1. keatite (silicon(IV) oxide), (001) surface, 9.1 Å film: PBE0@PBE CBM depth below vacuum 3.78 eV; vs experiment: SiO2 (amorphous): electron affinity = 0.9 eV (298 K)
2. SnSi2O6 (C2), neutral O vacancy (site 3 of 3), 36-atom cell: DFT-PBEsol maximum atomic displacement in the host lattice 0.528 angstrom